First-principles data

At the DFT (PBEsol) level, the (10-10) surface of Hf2ZnC (P63/mmc) (14.0 Å film) shows a work function Φ of 3.98 eV.

According to BEEF-vdW, the (010) MgZr3Pt2PdAl2 surface (Amm2, No. 38) (12.4 Å thick film) has a work function Φ of 4.10 eV.